## A-site-ordered perovskite GdCu3Fe4O12
r2SCAN+U results
calculated direct gap Eg^dir: 1.00 eV

## ZnIn2SnAs4 (#121)
r2SCAN+rVV10 results
r.m.s. amplitude of thermal vibration of As along the c-axis at T = 298 K: 0.099 Å
298 K rms displacement ⟨u_⊥c²⟩^(1/2) of arsenic atoms: 0.099 Å

## RbMnH3 (#194)
r2SCAN meta-GGA results
remark: has imaginary modes; without LO-TO splitting
highest Γ-point phonon frequency: 1144 cm^-1

## Nb2O2(Se2O5)(SeO3)2 (#7)
r2SCAN meta-GGA results
position of the strongest Raman peak: 669 cm^-1
percentage of the total Raman spectral area in the strongest line: 14
Raman efficiency of the strongest peak: 690 ×10⁻⁹ per cm per sr
spectrally integrated Raman efficiency (all bands): 5000 ×10⁻⁹ per cm per sr
Tr(ε∞)/3: 4.20

## Rb2Zr3OF12 (#166), at 600 K
r2SCAN meta-GGA results
cubic force at classical thermal amplitudes (% of harmonic): 22
100 × τ_4ph⁻¹/τ_total⁻¹ for heat-carrying modes: 18
percentage of lattice thermal conductivity from wave-like tunnelling: 58

## CaNi3(CO3)4 (R32)
r2SCAN+U results
enthalpy of formation: -1.74 eV/atom

## Ni3Sn4 (#12)
PBEsol+SOC results
intraband plasma frequency Ωp: 4.9 eV
rms Fermi velocity √⟨v_F²⟩: 0.64 ×10⁶ m/s
spin-summed Fermi-level DOS: 0.38 per eV per atom
Eliashberg coupling constant λ: 0.25
transport electron-phonon coupling constant: 0.26
λtr-weighted median phonon energy: 15 meV

## Ba2MgP2 (#36), at 300 K
r2SCAN+rVV10 results
phononic part of the thermal conductivity for heat flow along the crystallographic a axis: 4.0 W/(m·K)
κL,b: 1.7 W/(m·K)
κL along c: 2.5 W/(m·K)